monoclinic Cu2Al2SiGeSe8 in C2 | r2SCAN (remark: doubtful) | hole mass (harmonic mean over directions) 0.685 m_e